First-principles data

orthorhombic WTiSi$_{4}$ (Amm2, #38) was studied in PET-OMat-S (machine-learned potential), where its formation energy equals -0.25 eV/atom.

rhombohedral ordered Sc$_{0.5}$In$_{0.25}$Al$_{0.25}$N (R3m, #160) was studied in PET-MAD-S 1.6 (machine-learned potential), where its formation energy equals -1.40 eV/atom.

Within DFT-PBE, tetragonal Fe$_{4}$Mn$_{17}$Er$_{2}$ (I4/mmm, #139) is found to have a formation energy of 0.24 eV/atom.

Within DFT-PBE, trigonal Sn$_{2}$In$_{4}$Au$_{3}$ (P$\bar{3}$m1, #164) (remark: doubtful: it includes the strain energy of another functional's geometry) is found to have a formation energy of -0.19 eV/atom.

orthorhombic Tl$_{6}$Cu$_{4}$Ni$_{2}$Pr (Cmm2, #35) was studied in DFT-PBE, where its formation energy equals 0.11 eV/atom.

When TlI (Cmcm) is measured, the formation enthalpy is -124 kJ/mol. Within rSCAN, NaCl-type TlI (remark: doubtful: it includes the strain energy of another functional's geometry) is found to have a formation energy of -0.86 eV/atom.

orthorhombic TaWSe$_{3}$Te (Imm2, #44) was studied in PBE+D3(BJ), where its formation energy equals -0.55 eV/atom.

Within PET-OMat-S (machine-learned potential), tetragonal NiPt$_{2}$Co$_{6}$Fe$_{5}$ (P4mm, #99) is found to have a formation energy of -0.06 eV/atom.

ScTaO4 (Pnc2) was studied in DFT-PBE (remark: doubtful: it includes the strain energy of another functional's geometry), where its formation energy equals -3.32 eV/atom.

Within PET-OMat-S+D3(BJ) (machine-learned potential), trigonal ordered In$_{0.75}$Ga$_{0.25}$Se (P3m1, #156) is found to have a formation energy of -0.49 eV/atom.

Within DFT-PBEsol, TaW6 (Fmmm) (remark: doubtful: it includes the strain energy of another functional's geometry) is found to have a formation energy of -0.02 eV/atom.

Within DFT-PBEsol, TiBiCo2O6 (R3) is found to have a formation energy of -1.62 eV/atom.

Within DFT-r2SCAN, trigonal ordered ZrSSe$_{0.5}$Te$_{0.5}$ (P3m1, #156) (remark: doubtful: it includes the strain energy of another functional's geometry) is found to have a formation energy of -1.33 eV/atom.

trigonal HgPb$_{2}$I$_{6}$ (P3m1, #156) was studied in SevenNet-l3i5+D3(BJ) (machine-learned potential), where its formation energy equals -0.79 eV/atom.

Within SevenNet-l3i5 (machine-learned potential), hexagonal Pd$_{6}$ZnBBi (P$\bar{6}$, #174) is found to have a formation energy of -0.28 eV/atom.

Within RPBE, orthorhombic Ba$_{2}$OI$_{2}$ (Cmmm, #65) is found to have a formation energy of -2.18 eV/atom.